crystal & symmetry & theory & result \\
\hline
orthorhombic Pd2SbAs2P & Pca2_1, no. 29 & r2SCAN meta-GGA & mean atomic volume 19.2 Å³/atom \\
monoclinic VInO2F4 & P2_1/m, no. 11 & r2SCAN+rVV10 & D_calc 3.86 g/cm³; energy relative to competing phases 72 meV per atom; cohesion energy 4.79 eV per atom \\